Within PBE, the (112̄0) facet of Ga₂AlAs₃ in P3m1 (6.1 Å slab) is found to have an electron affinity of 4.8 eV. A (110) film of CoFe (t ≈ 10 Å, outermost Fe atoms replaced with Hf) was studied in r2SCAN, where its work function equals 3.8 eV. The (010) surface of Zr2NiP in P21/m (7.3 Å film) was studied in PBE, where its density of states within about 0.2 eV of the Fermi level equals 0.928 states/eV per atom. Within PBEsol, the (112̄0) facet of ordered Mg₀.₅Zn₀.₅Se in P3m1 (10.2 Å slab) is found to have an electron affinity of 3.7 eV. ordered Cd₀.₅Hg₀.₅Te in R3m was studied in PET-OMAD-S (machine-learned potential), where its energy of formation equals -0.3 eV per atom. When bulk KO4Cl (Pnma) is measured, the band gap is 6.0 eV (approximate value). The (001) surface of KO4Cl in Pnma (10.9 Å film) was studied in PBE+D3(BJ), where its calculated band gap equals 5.6 eV. Within LAK, PbCd2SeTe2 in Cm is found to have a mean electron mass of 0.43 electron masses. SnSi2Ge3 in Imm2 was studied in LDA, where its hole mass (harmonic mean over directions) equals 0.081 m_e. Within PBE, a (10-10) film of TaN (tantalum nitride) (t ≈ 8 Å, outermost Ta atoms replaced with V) is found to have a net moment of 0.3 μB per atom. Within PBEsol, a (100) film of PdSi (palladium monosilicide) (t ≈ 11 Å, outermost Si atoms replaced with Ge) is found to have a work function of 4.7 eV. Within PBE, a (11-20) film of YAlO₃ (yttrium orthoaluminate) (about 8 Å thick, orientation given in the ordered crystal's axes, with sulfur in place of the outermost oxygen) is found to have an ionization potential of 7.4 eV. Within PBE, Zr2ScN3 in Immm is found to have a density of states within about 0.4 eV of the Fermi level of 0.261 states/eV per atom. The neutral point defect V_N (site 2 of 2) in wurtzite-derived magnesium germanium nitride (32-atom supercell, referenced to the pure elements) was studied in PBEsol, where its defect formation energy equals 3.2 eV. The neutral point defect Al_Ga in GaAlNAs in R3m (28 atoms/cell) was studied in PBE, where its density of states within about 0.4 eV of the Fermi level equals 0.155 states/eV per atom. A sheet of ordered SnS₀.₅Se₀.₅ in P2₁/m (1-layer-thick film) was studied in LDA, where its energy of formation equals -0.4 eV per atom. The (112̄0) facet of ilmenite sodium antimonate (5.3 Å slab) was studied in PET-OMAD-S (machine-learned potential), where its surface energy equals 0.9 J/m².